First-principles data

Compound & Symmetry & Theory & Highest magnetic moment on any atom [μB] & μ0M [T] & Ferromagnetic stabilization energy relative to the lowest competing magnetic order [meV per magnetic atom] \\
\hline
Bi2FePdO6 & P-1, No. 2 & r2SCAN+U+rVV10 & 3.81 & 0.00 & -34 \\